First-principles data

HSE06 on r2SCAN geometries gives an O atom (bonded to 2 In and 1 Zn; 2.91 Å from the defect) at an O vacancy with one H 2.6 Å away (charge -1; as H on metal; the missing O was bonded to 3 In; the metals nearest to the vacant site are In at 1.5 Å, In at 2.0 Å, In at 2.3 Å, Ga at 3.1 Å and Zn at 3.2 Å) in amorphous multicomponent oxide with In, Ga and Zn cations in a mole ratio of 2:3:1 (remark: such values missed their lab check; a learned potential made the glass; metals trap two of the electrons, and in HSE06 such forms are almost never as stable as charge +1) a ¹⁷O C_Q of 5.34 MHz.
LAK on r2SCAN geometries predicts that an O atom (bonded to 2 In and 2 Ga at 1.94 to 2.21 Å) (the lower in coupling of 2 such) in amorphous In-Ga oxide (In:Ga = 1:1) (defect-free, quenched sample 8) (remark: such values missed their lab check; a learned potential made the glass) has a ¹⁷O C_Q of 2.58 MHz.
r2SCAN predicts that an O atom (bonded to 1 In and 2 Ga; 3.08 Å from the defect) at an O vacancy with one H 2.6 Å away (charge -1; as H on metal; the missing O was bonded to 2 In and 2 Zn; the metals nearest to the vacant site are In at 1.6 Å, In at 2.0 Å, Zn at 2.2 Å, Zn at 2.3 Å and Ga at 3.4 Å) in low-density a-InGaZnO4 (ρ = 5.24 g/cm³) (remark: such values missed their lab check; a learned potential made the glass; metals trap two of the electrons, and in HSE06 such forms are almost never as stable as charge +1) has a ¹⁷O C_Q of 4.95 MHz and an EFG asymmetry parameter η of 0.35.
HSE06 on r2SCAN geometries gives an O atom (bonded to 1 In and 3 Zn; 2.50 Å from the defect) at interstitial H (charge -1; as H on metal; nearest metals Zn at 1.8 Å, Zn at 1.8 Å, Zn at 2.5 Å, Zn at 2.7 Å and In at 3.0 Å) in amorphous In-Ga-Zn oxide (In:Ga:Zn = 1:1:2) (remark: such values missed their lab check; a learned potential made the glass; usually not the lowest form at this charge) a ¹⁷O C_Q of 3.88 MHz.
LAK on r2SCAN geometries predicts that an O atom (bonded to 4 Zn; 3.18 Å from the defect) at interstitial H (charge +1; as a hydroxyl; nearest metals Zn at 2.3 Å, Zn at 2.4 Å, Zn at 2.6 Å, Zn at 2.7 Å and Zn at 2.8 Å) in amorphous In-Zn oxide (In:Zn = 1:5) (remark: such values missed their lab check; a learned potential made the glass; includes a lasting rearrangement of the glass) has a ¹⁷O C_Q of -1.80 MHz.
LAK on r2SCAN geometries gives an O atom (bonded to 3 In at 2.03 to 2.17 Å) in indium zinc oxide (amorphous, 5 In per 1 Zn) (melt-quench model no. 5, without defects) (remark: such values missed their lab check; a learned potential made the glass) a ¹⁷O C_Q of 5.01 MHz.
r2SCAN predicts that an O atom (bonded to 2 In and 1 Zn; to 2 In and 2 Zn without the defect; 3.46 Å from the defect) at interstitial H (charge +1; as a hydroxyl; nearest metals Zn at 2.4 Å, In at 2.6 Å, In at 2.8 Å, In at 2.8 Å and In at 3.4 Å) in indium zinc oxide (amorphous, 2 In per 1 Zn) (remark: such values missed their lab check; a learned potential made the glass; includes a lasting rearrangement of the glass) has a ¹⁷O C_Q of 4.86 MHz and an EFG asymmetry parameter η of 0.23.
HSE06 on r2SCAN geometries predicts that an O atom (bonded to 1 Ga and 2 Zn; 2.81 Å from the defect) at interstitial H (charge -1; as H on metal; nearest metals Zn at 1.6 Å, Zn at 1.8 Å, Ga at 2.5 Å, Zn at 3.1 Å and Zn at 3.3 Å) in amorphous In-Ga-Zn oxide (In:Ga:Zn = 1:3:6) (remark: such values missed their lab check; a learned potential made the glass; usually not the lowest form at this charge) has a ¹⁷O C_Q of -5.36 MHz.
LAK on r2SCAN geometries predicts that an O atom (bonded to 1 Ga and 2 Zn at 1.83 to 2.06 Å) in gallium zinc oxide (amorphous, 1 Ga per 2 Zn) (melt-quench model no. 5, without defects) (remark: such values missed their lab check; a learned potential made the glass) has a ¹⁷O C_Q of 3.80 MHz.
r2SCAN gives an O atom (bonded to 2 In and 1 Ga; 3.93 Å from the defect) at interstitial H (charge -1; as a hydroxyl; nearest metals Zn at 2.3 Å, In at 2.5 Å, Zn at 2.6 Å, In at 2.8 Å and In at 2.8 Å) in amorphous multicomponent oxide with In, Ga and Zn cations in a mole ratio of 2:1:3 (remark: such values missed their lab check; a learned potential made the glass; it may ionize in a larger cell; metals trap two of the electrons, and in HSE06 such forms are almost never as stable as charge +1) a ¹⁷O C_Q of 4.04 MHz and an EFG asymmetry parameter η of 0.78.
LAK on r2SCAN geometries gives an O atom (bonded to 3 Ga; 2.46 Å from the defect) at interstitial H (charge -1; as a hydroxyl; nearest metals Ga at 2.3 Å, Ga at 2.4 Å, Ga at 2.6 Å, Ga at 3.0 Å and In at 3.3 Å) in indium gallium oxide (amorphous, 1 In per 2 Ga) (remark: such values missed their lab check; a learned potential made the glass; metals trap two of the electrons, and in HSE06 such forms are almost never as stable as charge +1) a ¹⁷O C_Q of 6.37 MHz.
LAK on r2SCAN geometries predicts that an O atom (bonded to 1 In and 2 Zn; to 2 In and 2 Zn without the defect; 3.05 Å from the defect) at an O vacancy (charge +2; the missing O was bonded to 2 In and 2 Zn; nearest metals Zn at 2.1 Å, In at 2.3 Å, Zn at 2.5 Å, In at 3.0 Å and In at 3.6 Å) in indium zinc oxide (amorphous, 1 In per 1 Zn) (remark: such values missed their lab check; a learned potential made the glass; includes a lasting rearrangement of the glass; the sign means little, as η is near 1) has a ¹⁷O C_Q of 1.73 MHz.